Computed values

Ti₃FeRu₅Si₃ (Imm2) / r²SCAN / ΔEf -0.88 eV/atom
PtCu₄Ni₂ (P1̄) / PET-OMat-S (machine-learned potential) / ΔEf -0.05 eV/atom
Ir₇NiSn₄ (C2/m) / N12 (remark: doubtful: it includes the strain energy of another functional's geometry) / ΔEf -0.16 eV/atom
VCo₃ (P6₃/mmc) / r²SCAN / ΔEf -0.02 eV/atom
FeCoNi₆ (Fm3̄m) / PBEsol / ΔEf -0.03 eV/atom
Ru₆Ta₅MoNi₄ (Fmm2) / r2SCAN+rVV10 (remark: doubtful: it includes the strain energy of another functional's geometry) / ΔEf -0.03 eV/atom
Tl2O2ClBr (Pmm2), sheet, 1 layer / rVV10 / ΔEf -0.74 eV/atom
Na3Pb2Cl8 (P-1) / PBEsol / ΔEf -1.35 eV/atom